Simulation summary

Bi2Sb2SeTe5 (space group C2/m), Sn substituting for Bi, 1 in 6 | N12 (remark: doubtful: it includes the strain energy of another functional's geometry) | substitution energy E_sub: 0.3 eV
Nb3W4Mo4 (space group C2/m, no. 12), (110) slab, 8.9 Å film | r²SCAN+D3(BJ) | D(E) averaged from about 0.2 eV below to about 0.2 eV above EF: 0.703 states/eV per atom
KSnH (space group P-1, no. 2), As-on-Sn substitution (AsSn), 1 in 12 | DFT-r2SCAN | a: 4.676 Å | cell length b: 5.362 Å | c: 7.086 Å | average distance from the dopant site to its nearest neighbor: 1.534 Å | relative change in mean atomic volume: -0.649 %
Pt7Cu5 (space group C2), Ga substituting for Pt (site 3 of 5), 1 in 21 | DFT-r2SCAN | a: 8.917 Å | cell length b: 8.142 Å | c: 4.650 Å | average distance from the dopant site to its 12 nearest neighbors: 2.711 Å | relative change in mean atomic volume: -0.227 %
CaMnIrGe2 (space group I-4m2, no. 119), (100) slab, 4.0 Å film | HISS (remark: doubtful: it includes the strain energy of another functional's geometry) | surface energy σ: 1.1 J/m²
Ti4CoSn (space group P4/mcc) | DFT-r2SCAN | V/N: 17 A^3/atom
Ti4TaV3C4 (space group R3m, no. 160), neutral vanadium-site vacancy (v_V), 24-atom cell, from the pure elements | r²SCAN+SOC (remark: doubtful: it includes the strain energy of another functional's geometry) | E_form: 3.7 eV
CaNi3CuB (space group P6/mmm, no. 191), Au-on-Cu substitution (AuCu), 1 in 6 | DFT-HSE06 | D(E) averaged from about 0.4 eV below to about 0.4 eV above EF: 0.238 states/eV per atom
In2Ga2BAs5 (space group I-4m2, no. 119), (100) slab, 5.9 Å film | PET-MAD-S 1.6+D3(BJ) (machine-learned potential) | surface energy σ: 0.8 J/m²
β-potassium tetrahydroborate, (100) slab, 9.3 Å film | PBEsol+D3(BJ) | ionization energy: 6.4 eV
CuHf2Bi3 (space group P-4m2, no. 115), Ge-on-Bi substitution (GeBi) (8-fold site), 1 in 12 | DFT (LDA) | D(E) averaged from about 0.4 eV below to about 0.4 eV above EF: 0.611 states/eV per atom
MgTiTa (space group P4/nmm, no. 129), (110) slab, 4.6 Å film | DFT-PBEsol | electron work function: 4.1 eV
CsAlTe3 (space group P21/c, no. 14), neutral Te self-interstitial (Te_i), 40-atom cell | DFT-HSE06 | calculated maximum bandgap in the neighbourhood of the Fermi energy: 1.811 eV | calculated energy gap between occupied and unoccupied states: 1.811 eV
CdHgZn2Te4 (space group I-4) | DFT (LDA) | formation energy: -0.3 eV/atom
YAgS2 (space group C2, no. 5) | PET-OMAD-S+D3(BJ) (machine-learned potential) | min. optical phonon freq. at Γ (imag. as negative): 61.69 cm-1
lakargiite (calcium zirconium oxide), (001) slab, 11.1 Å film | DFT (LDA) | ionization energy: 6.3 eV
ordered Mg0.5Cd0.25Zn0.25Se (space group P3m1, no. 156), Sb-on-Cd substitution (SbCd), 1 in 4 | DFT-PBEsol (remark: doubtful: the moment doesn't fit the electron count, so bands are partly filled on this k-mesh) | total spin moment per cell: 0.556 μ_B | largest atomic spin magnetic moment: 0.174 μ_B
ordered Ta0.4375Nb0.5625 (space group Pm-3m, no. 221) | DFT-HSE06 | D(E) averaged from about 0.4 eV below to about 0.4 eV above EF: 1.139 states/eV per atom
ordered W0.5Mo0.5C (space group Imm2, no. 44), Se-on-C substitution (SeC) (next to 4 Mo and 2 W), 1 in 16 | DFT-r2SCAN | D(E) averaged from about 0.4 eV below to about 0.4 eV above EF: 0.171 states/eV per atom
Na3InP2O8 (space group C2/m, no. 12), neutral He in an interstitial position (He_i), 42-atom cell, from the pure elements | DFT (LDA) (remark: doubtful: it includes the strain energy of another functional's geometry) | E_form: 0.4 eV
ordered Cd0.8Zn0.2S0.2Te0.8 (space group Imm2, no. 44), (100) slab, 6.7 Å film | DFT-HSE06 (remark: doubtful: the cells may differ in a second way, such as a distortion that only some of them made, so their differences needn't come from the stated change) | calculated bandgap: 2.1 eV
PtPdTeSe3 (space group Pc, no. 7), neutral Pd self-interstitial (Pd_i), 24-atom cell, from the pure elements | SevenNet-l3i5 (machine-learned potential) | E_form: 0.1 eV
MgCd3Zn2S6, thin (10-10)-oriented layer, about 12 Å thick ({11-20} on the underlying hexagonal axes) | DFT-PBEsol | conduction band minimum below the vacuum level: 4.1 eV
thortveitite-type indium germanate, Cd-on-Ge substitution (CdGe), 1 in 6 | DFT (LDA) | total spin moment per cell: 2 μ_B | largest atomic spin magnetic moment: 0.369 μ_B
CaPd4In2Sn (space group R-3m, no. 166), neutral Ca antisite on the In site (CaIn), 32-atom cell, from the pure elements | DFT-HSE06 (remark: doubtful: it includes the strain energy of another functional's geometry) | E_form: -0.1 eV
CaZn3Ge2 (space group C2/m, no. 12), (100) slab, 14.4 Å film | DFT (LDA) | electron work function: 4.4 eV
Ta2Co (space group I4/mcm, no. 140) | DFT (LDA) | D(E) averaged from about 0.4 eV below to about 0.4 eV above EF: 0.934 states/eV per atom
W2Ru3Ir3 (space group P-6m2), Ta substituting for W (site 1 of 2), 1 in 6 | DFT-HSE06 | D(E) averaged from about 0.4 eV below to about 0.4 eV above EF: 0.348 states/eV per atom
vanadium(III) oxyfluoride (space group P41212, no. 92), (001) slab, 9.1 Å film | HSE12 (remark: doubtful: this k-mesh is coarse for a metal) | conduction band minimum below the vacuum level: 2.8 eV
Hf2TiInC (space group P2/m, no. 10), Sc-on-Hf substitution (ScHf), 1 in 12 | DFT-PBEsol (remark: doubtful: it relaxed to a cell whose proportions differ from the given one's by over 8%) | substitution energy E_sub: -0.4 eV
PbCd2ZnSe4 (space group Cm, no. 8) | DFT-HSE06 | a: 15.50 Å | cell length b: 4.296 Å | c: 8.149 Å | theoretical density: 5.781 g/cm³ | mean nearest-neighbour (NN) spacing: 2.593 Å | cell angle beta (conventional cell): 120.6 degrees
Sc3SiC (space group Pm-3m), Ge substituting for Si, 1 in 7 | DFT-r2SCAN | D(E) averaged from about 0.4 eV below to about 0.4 eV above EF: 0.425 states/eV per atom